First-principles data

1. cubic boron arsenide (space group #216), under biaxial strain of -0.5% in the (001) plane: SevenNet-l3i5 (machine-learned potential) energy relative to the unstrained cell 0.407 meV/atom, mean in-plane stress, positive in tension -0.931 GPa
2. ZnS (space group P63/mmc): PBEsol energy relative to the R3m structure 292.9 meV/atom
3. InAlSb2 (space group #156), under biaxial strain of +1% in the (0001) plane: RPBE volume 34.9 Å³/atom
4. Sb2Te3 (antimony telluride), isolated sheet: LAK ionization potential 5.15 eV
5. ZnSnO3 (zinc metastannate) (space group #12), ε_[001] = +3%, uniaxial: MACE-MPA-0 (machine-learned potential) volume 12.9 Å³/atom
6. Ca4PdO6 (space group #167), under biaxial strain of -3.6% in the (0001) plane: LAK volume 12.4 Å³/atom
7. Zr3Ge3N8 (space group #146): HSE06@PBE calculated smallest direct gap 3.466 eV
8. InGaSe2, isolated sheet: PBEsol (remark: doubtful) electron affinity 4.44 eV
9. TiTa2Nb2Ru5 (space group #123), pressure: 7.5 GPa: r2SCAN change in volume -2.872 %
10. fluorite-type PtIn2: PBEsol density of states within about 0.2 eV of the Fermi level 0.380 states/eV per atom, mean Fermi velocity 11.37 10⁵ m/s
11. zinc-blende GaSb (space group F-43m): PBE0 calculated band gap 1.35 eV [measured: band gap 0.7 eV (cubic, 300 K)]
12. AlB2-type MgB2 (space group P6/mmm): PBEsol lowest optical phonon at the zone centre (negative if imaginary) 341.9 cm⁻¹
13. SrCaH4 (space group #31): PBEsol bulk modulus 44 GPa
14. HfSe2 (hafnium diselenide), isolated sheet, +2% equibiaxial in-plane strain: PBE energy relative to the unstrained cell 8.521 meV/atom, mean in-plane stress, positive in tension 1.558 N/m
15. PbSn (space group #166), under biaxial strain of -1.5% in the (10-10) plane: PBEsol density of states within about 0.2 eV of the Fermi level 0.512 states/eV per atom, mean Fermi velocity 13.48 10⁵ m/s, mean in-plane stress, positive in tension 0.096 GPa
16. normal spinel zinc orthostannate: r2SCAN calculated smallest direct gap 1.109 eV
17. Sn2AlTaO6 (space group P4/mmm): PBEsol (remark: doubtful) electron effective mass 0.40 m_e
18. BaCaTi2O6 (space group P4/mmm), -0.8% biaxial strain in the (110) plane: PBE volume 12.2 Å³/atom
19. MgMnSeTe (space group #25): HSE06 (remark: not the ground state) largest spin moment on one atom 4.488 μB
20. Ba3ZnP2O (space group P4/mmm): PBE0 calculated smallest direct gap 2.071 eV
21. CdZn3Se3Te (space group #8), ε_[010] = -3.6%, uniaxial: PBE uniaxial stress, positive in tension -2.267 GPa
22. SrCaRu2O6 (space group #121), ε_[110] = +3%, uniaxial: HSE06+D3(BJ)-ATM largest spin moment on one atom 1.091 μB
23. GaB2As3 (space group #156): PBE0 calculated band gap 1.55 eV
24. Sn2S3Se (space group #26), ε_[010] = +1.2%, uniaxial: SevenNet-l3i5+D3(BJ) (machine-learned potential) volume 24.0 Å³/atom
25. IrNiCu4Ga4 (space group #99), under uniaxial strain of -2.25% in the [001] direction, other dimensions fixed: PBEsol density of states within about 0.2 eV of the Fermi level 0.435 states/eV per atom, energy relative to the unstrained cell 4.047 meV/atom, uniaxial stress, positive in tension -4.409 GPa
26. In2Ga5AlN8 (space group #156): PBE electron effective mass 0.12 m_e
27. KInSTe (space group #25): PBE calculated band gap 0.00 eV
28. calcium carbide-I (space group #139): PBEsol calculated band gap 1.03 eV
29. SnBi2P2I2 (space group R3m), at 1.5 GPa: PBE+D3(BJ) volume 27.5 Å³/atom
30. Pb2SbBr (space group #156), under biaxial strain of +1.5% in the (0001) plane: PBE electron effective mass 0.37 m_e
31. HfMoNbN3 (space group #44): PBEsol density 10.58 g/cm³, mean distance to the nearest neighbour 2.146 Å, lattice constant a 3.082 Å, lattice constant b 4.348 Å, lattice constant c 9.587 Å, mean distance from the Mo site to its 6 nearest neighbours 2.247 Å
32. MnCoNi2B2 (space group Fmm2): PBE density of states within about 0.2 eV of the Fermi level 0.855 states/eV per atom, spin polarisation near the Fermi level -0.05 %, largest spin moment on one atom 2.073 μB